First-principles data

Compound  Symmetry  Theory  Result
TaMoCo  Ima2  r²SCAN  density of states at the Fermi level with spin-orbit coupling 0.99 per eV per atom
tetragonal BaAgBi2  P4/nmm, no. 129  r²SCAN+rVV10  density of states at the Fermi level with spin-orbit coupling 0.60 per eV per atom
tetragonal TaMo2Cr  P4mm, no. 99  r²SCAN  density of states at the Fermi level with spin-orbit coupling 0.46 per eV per atom
tetragonal Y2Au4ZnSi3  P-4m2, no. 115  r²SCAN  density of states at the Fermi level with spin-orbit coupling 0.28 per eV per atom
monoclinic Zr2IrGe2  C2/m, no. 12  r²SCAN  density of states at the Fermi level with spin-orbit coupling 0.50 per eV per atom
cubic ScHfPtZn  F-43m, no. 216  r²SCAN  density of states at the Fermi level with spin-orbit coupling 0.80 per eV per atom; SOC-corrected cohesive energy 4.89 eV/atom
tetragonal BaCaLa2Ir  P4/mmm, no. 123  r²SCAN  density of states at the Fermi level with spin-orbit coupling 0.75 per eV per atom
hexagonal Y3Mg3PtCuAg  P-6, no. 174  r²SCAN  density of states at the Fermi level with spin-orbit coupling 0.78 per eV per atom
tetragonal Ta4WMo  P4/mmm, no. 123  r²SCAN  density of states at the Fermi level with spin-orbit coupling 0.90 per eV per atom
tetragonal VCoPt6  P4/mmm, no. 123  r²SCAN  density of states at the Fermi level with spin-orbit coupling 0.83 per eV per atom; SOC-corrected cohesive energy 5.35 eV/atom
tetragonal HfNi15Zn4  P4/mmm, no. 123  r²SCAN  density of states at the Fermi level with spin-orbit coupling 0.61 per eV per atom; SOC-corrected cohesive energy 4.20 eV/atom
HfTiFe2  P4/mmm  r²SCAN  density of states at the Fermi level with spin-orbit coupling 0.17 per eV per atom; SOC-corrected cohesive energy 5.12 eV/atom